DFT results

tetragonal CsK3Te2Cl8I4 (P-4m2) / hybrid DFT (HSE06) (remark: doubtful: it includes the strain energy of another functional's geometry) / mixing energy relative to Cs2TeCl4I2 and K2TeCl4I2 in the I4/mmm structure: 2.236 meV atom⁻¹